At the ωB97M-V//r2SCAN+rVV10 level, the reaction Mg* + 2 F* + SiI4(g) → Mg vacancy + MgFI(g) + SiFI3(g) at a top Mg atom (originally bonded to 5 F) on MgF2 (110) surface (cell area 1.58 nm²) (remark: r2SCAN+rVV10 missed its lab check on which materials etch) shows an overall ΔE per removed atom of 5.09 eV.
At the r2SCAN+rVV10 level, the reaction Al* + 3 F* + 2 Hacac(g) → Al vacancy + AlF(acac)2(g) + 2 HF(g) at a top Al atom (originally bonded to 3 F and 3 O) on fluorinated α-phase Al2O3(0001) with 10.2 F per square nanometre (reconstructed surface, 1.37 nm² cell) (remark: this method missed its lab check on which materials etch; the starting site has a lower form; the surface has many rebuilt forms, and lower ones may exist) shows an overall ΔE per removed atom of 3.62 eV.
At the rev-vdW-DF2//r2SCAN+rVV10 level, the etch reaction InF3(s) + 2 HCOOH(g) → InF(HCOO)2(g) + 2 HF(g) of InF3 (bulk) (R-3c) (remark: only r2SCAN+rVV10 has a lab check's verdict) shows an overall ΔE per removed atom of 1.97 eV.
At the ωB97M-V//r2SCAN+rVV10 level, the reaction Zr* + 4 F* + 2 Al(CH3)3(g) → Zr vacancy + ZrF2(CH3)2(g) + 2 AlF(CH3)2(g) at a top Zr atom (originally bonded to 6 F) on β-ZrF4 (100) surface (cell area 1.54 nm²) (remark: r2SCAN+rVV10 missed its lab check on which materials etch) shows an overall ΔE per removed atom of 4.02 eV.
At the RPBE//r2SCAN+rVV10 level, the reaction Rh* + 2 Hhfac(g) → Rh(hfac)2(g) + H2(g) at the added Rh atom (originally bonded to 3 Rh) on Rh(111) with an adatom (1.55 nm² cell) (remark: not checked against measurements; its electronic state is in doubt; r2SCAN+rVV10's magnetism here may be an artefact) shows an overall ΔE per removed atom of 0.38 eV.
At the ωB97M-V//r2SCAN+rVV10 level, the reaction Hf* + 4 F* + SiBr4(g) → Hf vacancy + HfF3Br(g) + SiFBr3(g) at a top Hf atom (originally bonded to 6 F) on amorphous HfOF2 (cell area 1.39 nm²) (remark: r2SCAN+rVV10 missed its lab check on which materials etch; one site of one small amorphous model) shows an overall ΔE per removed atom of 2.70 eV.
At the RPBE//r2SCAN+rVV10 level, the reaction Zn* + 2 F* + Si(CH3)3(OCH3)(g) → Zn vacancy + ZnF(OCH3)(g) + SiF(CH3)3(g) at a top Zn atom (originally bonded to 4 F and 1 O) on fluorinated wz-ZnO(10-10), 11.9 F nm⁻² (cell area 1.34 nm²) (remark: r2SCAN+rVV10 missed its lab check on which materials etch; the surface is metastable, as it has a lower form) shows an overall ΔE per removed atom of 1.18 eV.
According to r2SCAN+rVV10, the reaction Al* + 3 F* + HCl(g) → Al vacancy + AlF2Cl(g) + HF(g) at a top Al atom (originally bonded to 5 F) on (11-20) surface of α-AlF3 (cell area 1.39 nm²) (remark: this method missed its lab check on which materials etch) has an overall ΔE per removed atom of 4.49 eV.
According to HSE06-D3(BJ)//r2SCAN+rVV10, the reaction Hf* + 4 F* + 3 Zn(C2H5)2(g) → Hf vacancy + HfF(C2H5)3(g) + 3 ZnF(C2H5)(g) at a top Hf atom (originally bonded to already come out onto the surface, 6.3 Å from its site, and has 6 F) on fluorinated monoclinic HfO2(-111), with 18.3 F per nm² (in a rebuilt form of the surface, 1.31 nm² cell) (remark: r2SCAN+rVV10 missed its lab check on which materials etch; the surface has many rebuilt forms, and lower ones may exist; the surface is metastable, as it has a lower form) has an overall ΔE per removed atom of 6.13 eV.
At the RPBE//r2SCAN+rVV10 level, the etch reaction ScF3(s) + HCOOH(g) → ScF2(HCOO)(g) + HF(g) of ScF3 (bulk) (Pm-3m) (remark: only r2SCAN+rVV10 has a lab check's verdict) shows an overall ΔE per removed atom of 2.28 eV.
According to RPBE//r2SCAN+rVV10, the reaction Mo* + Hhfac(g) → Mo(hfac)(g) + 0.5 H2(g) at the added Mo atom (originally bonded to 4 Mo) on Mo(110) slab with an adatom (cell area 1.75 nm²) (remark: not checked against measurements) has an overall ΔE per removed atom of 3.03 eV.
At the rev-vdW-DF2//r2SCAN+rVV10 level, the etch reaction SnF4(s) + 4 HCl(g) → SnCl4(g) + 4 HF(g) of SnF4 (bulk) (I4/mmm) (remark: only r2SCAN+rVV10 has a lab check's verdict) shows an overall ΔE per removed atom of -0.01 eV.
According to HSE06-D3(BJ)//r2SCAN+rVV10, the reaction Zr* + 4 F* + 4 CH4(g) → Zr vacancy + Zr(CH3)4(g) + 4 HF(g) at a top Zr atom (originally bonded to 6 F) on β-ZrF4 (-111) surface (cell area 1.80 nm²) (remark: r2SCAN+rVV10 missed its lab check on which materials etch) has an overall ΔE per removed atom of 11.94 eV.
At the r2SCAN+rVV10 level, the etch reaction Ru(s) + 2 HCOOH(g) → Ru(HCOO)2(g) + H2(g) of solid Ru (P63/mmc) shows an overall ΔE per removed atom of 3.38 eV.
At the HSE06-D3(BJ)//r2SCAN+rVV10 level, the etch reaction HfF4(s) + 2 CH3COOH(g) → HfF2(CH3COO)2(g) + 2 HF(g) of HfF4 (bulk) (C2/c) (remark: only r2SCAN+rVV10 has a lab check's verdict) shows an overall ΔE per removed atom of 2.49 eV.
According to rev-vdW-DF2//r2SCAN+rVV10, the reaction Y* + 3 F* + Ga(NMe2)3(g) → Y vacancy + YF2(NMe2)(g) + GaF(NMe2)2(g) at a top Y atom (originally bonded to 8 F) on YF3 (010) surface (cell area 1.66 nm²) (remark: r2SCAN+rVV10 missed its lab check on which materials etch) has an overall ΔE per removed atom of 6.24 eV.
At the ωB97M-V//r2SCAN+rVV10 level, the etch reaction PbF2(s) + CH4(g) → PbF(CH3)(g) + HF(g) of PbF2 (bulk) (Fm-3m) (remark: only r2SCAN+rVV10 has a lab check's verdict) shows an overall ΔE per removed atom of 4.02 eV.
According to ωB97M-V//r2SCAN+rVV10, the reaction In* + 3 HCl(g) + THF(g) → In vacancy holding 3 H + InCl3(THF)(g) at a top In atom (originally bonded to 5 O) on In2O3 (bixbyite), (111) surface, no adsorbates (cell area 1.78 nm²) (remark: not checked against measurements; the last uptake includes an O atom's return to its site) has an overall ΔE per removed atom of -2.52 eV.
At the ωB97M-V//r2SCAN+rVV10 level, the reaction Ga* + 3 F* + Hacac(g) → GaF2(acac)(g) + HF(g) at the added Ga atom (originally bonded to 6 F) on GaF3(01-12) with a single extra GaF3 formula unit (cell area 2.01 nm²) (remark: r2SCAN+rVV10 missed its lab check on which materials etch) shows an overall ΔE per removed atom of 1.69 eV.
At the HSE06-D3(BJ)//r2SCAN+rVV10 level, the reaction Hf* + 4 Cl* + 4 HNMe2(g) → Hf vacancy + Hf(NMe2)4(g) + 4 HCl(g) at a top Hf atom (originally bonded to 4 O and 3 Cl) on chlorinated monoclinic HfO2(-111), with 9.2 Cl per nm² (1.31 nm² cell) (remark: r2SCAN+rVV10 missed its lab check on which materials etch; includes the strain of a crowded layer; may include a rearrangement of the surface) shows an overall ΔE per removed atom of 5.89 eV.
According to rev-vdW-DF2//r2SCAN+rVV10, the etch reaction CoCl2(s) + 2 CO(g) → CoCl2(CO)2(g) of bulk CoCl2 (R-3m) (remark: only r2SCAN+rVV10 has a lab check's verdict; another spin state is close in energy) has an overall ΔE per removed atom of -0.44 eV.
According to r2SCAN+rVV10, the etch reaction MgCl2(s) + 2 PMe3(g) → MgCl2(PMe3)2(g) of MgCl2 (bulk) (R-3m) has an overall ΔE per removed atom of 0.53 eV.
At the RPBE//r2SCAN+rVV10 level, the reaction Zn* + 2 Cl* + 2 C2H6(g) → Zn vacancy + Zn(C2H5)2(g) + 2 HCl(g) at a top Zn atom (originally bonded to 4 Cl) on (100) crystal face of the δ form of ZnCl2 (cell area 1.82 nm²) (remark: r2SCAN+rVV10 missed its lab check on which materials etch) shows an overall ΔE per removed atom of 4.35 eV.
At the HSE06-D3(BJ)//r2SCAN+rVV10 level, the reaction Ni* + 2 Cl* + PMe3(g) → NiCl2(PMe3)(g) at the added Ni atom (originally bonded to 4 Cl) on NiCl2(10-14) with a single extra NiCl2 formula unit (cell area 1.44 nm²) (remark: not checked against measurements; a structure isn't fully relaxed; another spin state is close in energy) shows an overall ΔE per removed atom of 0.07 eV.